DFT results

With r2SCAN+rVV10, we obtain for CoTe2I (P-1, #2) a mean net atomic charge of Co from Bader analysis of 0.17 e, a mean net atomic charge of Te from Bader analysis of 0.02 e and a mean net atomic charge of I from Bader analysis of -0.21 e.